Simulation summary

1. wurtzite ZnO doped with 25% Ca on the cation sites, (0001) thin film under -2% biaxial strain, one quasirandom Zn36Ca12O48 supercell: LDA (remark: not checked against measurements) squared thickness-mode coupling factor k_t² 11.2 %
2. wurtzite ZnO doped with 4.17% Co on the cation sites, fully relaxed, single Zn46Co2O48 SQS: HSE06 (remark: not checked against measurements) squared thickness-mode coupling factor k_t² 7.1 %
3. wurtzite GaN with Ca on 25% of the cation sites and Nb on 12.5% of the cation sites, stress-free, one quasi-random Ga30Ca12Nb6N48 cell: LDA (remark: not checked against measurements; functionals disagree widely) squared thickness-mode coupling factor k_t² 1.7 %
4. wurtzite ZnS doped with 50% Mg on the cation sites, fully relaxed, single Zn24Mg24S48 SQS: r2SCAN+rVV10 (remark: not checked against measurements) squared thickness-mode coupling factor k_t² 2.5 %
5. wurtzite GaN with 4.17% of the anions replaced by As, relaxed lattice, Ga48N46As2 simulation cell: r2SCAN (remark: not checked against measurements) squared thickness-mode coupling factor k_t² 1.4 %
6. wurtzite ZnS with Ca on 33.3% of the cation sites, stress-free, one quasi-random Zn32Ca16S48 cell: r2SCAN+rVV10 (remark: not checked against measurements) squared thickness-mode coupling factor k_t² 15.9 %
7. germanium-doped wurtzite Zn0.67Mg0.33O (4.17% of the cation sites) with 4.17% compensating cation vacancies, fully relaxed, single Zn28Mg16Ge2O48 SQS: r2SCAN+rVV10 (remark: not checked against measurements) squared thickness-mode coupling factor k_t² 17.7 %
8. wurtzite ZnS doped with 4.17% Mg on the cation sites, fully relaxed, single Zn46Mg2S48 SQS: r2SCAN (remark: not checked against measurements) squared thickness-mode coupling factor k_t² 0.3 %
9. yttrium-doped wurtzite ZnO (12.5% of the cation sites) with 6.25% compensating cation vacancies, fully relaxed, single Zn39Y6O48 SQS: PBEsol (remark: not checked against measurements) squared thickness-mode coupling factor k_t² 10.9 %